First-principles data

1. amorphous Al2O3 with 7.2 OH per nm², W atom (bonded to 4 N, and to O of the surface) of intact adsorbed W(NtBu)2(NMe2)2, coverage 0.45 per nm²: PBEsol ΔSCF on r²SCAN+rVV10 geometries (remark: its lab check passed, but had no case like this; one small patch, and a learned potential made the glass; the surface is metastable, as it has a lower form; its calibration, in a metal, may not carry over; at best metastable, as a reacted form is lower; less sure for a transition metal in a compound) core-level W 4f7/2 binding energy (from the vacuum level of the adsorbate-free surface, calibrated to one measured line) 38.33 eV
2. uncovered (110) face of tungsten, surface W atom (bonded to 10 W, and to Ga of the adsorbate; level with the adsorbate-free surface's top heavy atom; one of 3 alike) beside the adsorbed product of the step GaMe3 → GaMe2* + Me*, areal coverage of 0.88 per square nanometer: r²SCAN ΔSCF on r²SCAN+rVV10 geometries (remark: its lab check passed, but had no case like this; the product may have lower forms) core-level W 4f7/2 binding energy (from the Fermi level, calibrated to one measured line) 31.14 eV, core-level W 4f7/2 binding-energy shift (relative to the substrate's own line) -0.25 eV, initial-state part of the W 4f7/2 shift (relative to the substrate's own line) -0.09 eV, final-state (screening) part of the W 4f7/2 shift (relative to the substrate's own line) -0.16 eV
3. orthorhombic Hf0.5Zr0.5O2 sandwiched between W(001) electrodes, W atom (bonded to 1 O at 2.09 Å, 6 W at 2.50 to 3.14 Å and 1 La at 3.41 Å; bonded to the added La; in the electrode's outer plane that the polarization points towards) at La on Hf's site (2.4 Å into the orthorhombic Hf0.5Zr0.5O2 from the electrode's outer plane that the polarization points towards) in a stack: PBEsol ΔSCF on r²SCAN geometries (remark: atoms' shifts narrowly missed their lab check; one small model of the interface) core-level W 4f7/2 binding energy (from the Fermi level, calibrated to one measured line) 31.09 eV, core-level W 4f binding-energy shift (relative to the mean line inside the electrode without the defect) 0.05 eV, initial-state part of the W 4f shift (relative to the mean line inside the electrode without the defect) 0.24 eV, final-state (screening) part of the W 4f shift (relative to the mean line inside the electrode without the defect) -0.19 eV